Simulation summary

Q: What does a mean-field microkinetic model on rev-vdW-DF2 (worse than guessing on published processes) give for the Ir(EtCp)(COD)/CH3OH thermal ALD process for Ir on Ir(211) (doses: 10 Pa for 2 s then 100 Pa for 10 s, with 5 s purges, cod: 1,5-cyclooctadiene) (remark: this model missed its lab check; every site acts as a step edge in the model; the precursor already loosens a ligand as it lands; the model has no sink for the precursor's carbon, so any that stays limits growth; no growth of Ir, with solid C favoured; that may be false, as this functional puts deposition too far uphill)?
A: The net Ir growth per cycle (100 °C) is 0.00 atoms/nm², the net Ir growth per cycle (200 °C) is 0.00 atoms/nm², the net Ir growth per cycle (300 °C) is 0.00 atoms/nm² and the net Ir growth per cycle (400 °C) is 0.00 atoms/nm².